{"formula": "gaseous Zr(MeCp)Me", "case": "name: methyl(methylcyclopentadienyl)zirconium", "xc": "G0W0@ωB97X-D3(BJ)//ωB97X-D3(BJ)", "remark": "not checked against measurements", "IE of occupied level 19, numbered from the top with degenerate levels merged [eV]": 24.0, "IE of occupied level 20, numbered from the top with degenerate levels merged [eV]": 26.9, "IE of occupied level 21, numbered from the top with degenerate levels merged [eV]": 34.9, "IE of occupied level 22, numbered from the top with degenerate levels merged [eV]": 36.0}
{"formula": "gaseous Si(OEt)3", "case": "name: triethoxosilicon", "xc": "G0W0@ωB97X-D3(BJ)//ωB97X-D3(BJ)", "remark": "not checked against measurements", "IE of occupied level 19, numbered from the top with degenerate levels merged [eV]": 24.1, "IE of occupied level 20, numbered from the top with degenerate levels merged [eV]": 30.7, "IE of occupied level 21, numbered from the top with degenerate levels merged [eV]": 31.4}